Simulation summary

| Formula | Symmetry | System | Theory | Remark | Result |
|---|---|---|---|---|---|
| trisodium hexafluoroaluminate | I4/mmm, tetragonal | - | LDA | doubtful | hole mass (harmonic mean over directions) 4.787 m_e |
| Ge4SeTe3 | Cm, monoclinic | - | r2SCAN-L | - | hole mass (harmonic mean over directions) 0.153 m_e |
| Pb3SnTe4 | C2/m, monoclinic | - | PBEsol | doubtful | hole mass (harmonic mean over directions) 0.083 m_e |
| MgCd2HgS4 | I-42m, tetragonal | uniaxially strained by +1.6% along [100] | LDA | - | hole mass (harmonic mean over directions) 0.311 m_e; energy relative to the unstrained cell 0.555 meV/atom; uniaxial stress, positive in tension 0.481 GPa |
| Ba2Hf2ZrO8 | C2/m, monoclinic | - | r²SCAN | doubtful | hole mass (harmonic mean over directions) 3.120 m_e |
| LaAuO2 | Pnnm, orthorhombic | ε_biax = +0.5% in the (010) plane | HLE17 | - | hole mass (harmonic mean over directions) 1.290 m_e |
| C22H12S4 | P-1, triclinic | P = 1 GPa | rVV10 | doubtful: the cell isn't fully relaxed | hole mass (harmonic mean over directions) 3.843 m_e |
| Mo2O2ICl7 | P1, triclinic | ε_biax = +1.5% in the (100) plane | r2SCAN+rVV10 | doubtful | hole mass (harmonic mean over directions) 3.649 m_e |
| HfGeSi2O8 | P3, trigonal | ε_biax = -0.8% in the (0001) plane | PBEsol | - | hole mass (harmonic mean over directions) 2.390 m_e; energy relative to the unstrained cell 0.568 meV/atom; mean in-plane stress, positive in tension -0.331 GPa |
| CdP2 | Pna21 | -1% biaxial strain in the (100) plane | r²SCAN | - | hole mass (harmonic mean over directions) 0.540 m_e; energy relative to the unstrained cell 1.595 meV/atom; mean in-plane stress, positive in tension -0.986 GPa |
| RhBiTe | P213, cubic | P = 3 GPa | TASK | doubtful: the gap is so narrow that the bands may be inverted | hole mass (harmonic mean over directions) 0.234 m_e |
| Pb2ZnSSe2 | Cmc21, orthorhombic | - | HLE16 | - | hole mass (harmonic mean over directions) 0.586 m_e |
| C10H6Ga2F4N4 | C2/m, monoclinic | uniaxially strained by -1.5% along [001] | r2SCAN+D3(BJ) | doubtful | hole mass (harmonic mean over directions) 2.227 m_e |
| Be3CdHg3S7 | R3m, rhombohedral | uniaxially strained by -0.5% along [0001] | PBEsol | - | hole mass (harmonic mean over directions) 0.235 m_e; energy relative to the unstrained cell 0.202 meV/atom; uniaxial stress, positive in tension -0.603 GPa |
| bismuth oxide fluoride | R-3m, rhombohedral | [1-100]–[0001] shear strain: +1.5% | rVV10 | doubtful | hole mass (harmonic mean over directions) 1.658 m_e |
| BaBi2Al2O7 | R32, rhombohedral | - | PBEsol | doubtful | hole mass (harmonic mean over directions) 1.634 m_e |
| LiZrIrSi | F-43m, cubic | - | LDA (VWN) | - | hole mass (harmonic mean over directions) 0.667 m_e |
| Ca4SeTe3 | Cmmm, orthorhombic | - | r²SCAN | - | hole mass (harmonic mean over directions) 0.395 m_e; shear modulus (Hill average) 28.26 GPa; Young's modulus (Hill average) 69.37 GPa; Poisson's ratio (Hill average) 0.227; longitudinal speed of sound in a polycrystal 4.384 km/s |
| Cu2Ga4S6IBr | P1 | at 3 GPa | PBEsol | doubtful | hole mass (harmonic mean over directions) 0.499 m_e |
| CsCuBr2I | I4/mmm, tetragonal | - | r²SCAN | doubtful: the gap is so narrow that the bands may be inverted | hole mass (harmonic mean over directions) 0.359 m_e |
| PbCoF4 | C2/m, monoclinic | - | PBEsol | doubtful: two programs disagree under PBEsol | hole mass (harmonic mean over directions) 6.975 m_e |
| SrCdYTaO6 | F-43m, cubic | - | vdW-DF-cx | - | hole mass (harmonic mean over directions) 0.616 m_e |
| CH4 | I-43m | at 1 GPa | r2SCAN+D3(BJ) | doubtful: two programs disagree under rVV10 | hole mass (harmonic mean over directions) 1.645 m_e |
| AlSr2NbO6 | P4/mmm, tetragonal | - | AM05 | - | hole mass (harmonic mean over directions) 1.216 m_e |
| Ru2As3P | Pm, monoclinic | - | WC | - | hole mass (harmonic mean over directions) 0.261 m_e |
| MgBeSi2As4 | I-4, tetragonal | - | PBEsol | - | hole mass (harmonic mean over directions) 0.251 m_e |
| caesium hydride | Pm-3m, cubic | ε_biax = +2% in the (111) plane | r²SCAN | - | hole mass (harmonic mean over directions) 0.522 m_e; energy relative to the unstrained cell 1.370 meV/atom; mean in-plane stress, positive in tension 0.431 GPa |
| C2H12Ga2N2 | P21/c | at 2 GPa | TM | doubtful | hole mass (harmonic mean over directions) 1.900 m_e |
| MgSbS2I | C2/m, monoclinic | - | r²SCAN | - | hole mass (harmonic mean over directions) 0.711 m_e |
| Cd3GeS3Te | Amm2, orthorhombic | - | r²SCAN | - | hole mass (harmonic mean over directions) 0.660 m_e |
| NaH2I | P21/m, monoclinic | - | LDA | doubtful | hole mass (harmonic mean over directions) 1.101 m_e |
| Ti4Rh4Sb3As | P-43m, cubic | - | r²SCAN | - | hole mass (harmonic mean over directions) 0.617 m_e; median energy of the optical transitions 3.231 eV |